SrAuAs (P63/mmc, No. 194), -3% biaxial strain in the (10-10) plane by r2SCAN (remark: doubtful: the k-mesh, or the interpolation on it, may be too coarse; without LO-TO splitting) -> highest Γ-point phonon frequency 173 1/cm